DFT results

Task: estimate the evGW0@PBEsol result for the zirconium tin sulfide ZrSn$_{2}$S$_{6}$ [P$\bar{3}$1m].
Answer: calculated E$_{g}$ (direct) 1.940 eV